Simulation summary

At the PET-OMat-S (machine-learned potential) level, a neutral vacant Ga site in β-GaS (32-atom supercell at +1% equibiaxial strain parallel to (0001), Ga-rich growth conditions) (remark: doubtful: it includes the strain energy of another functional's geometry) shows a defect formation energy of 2.98 eV.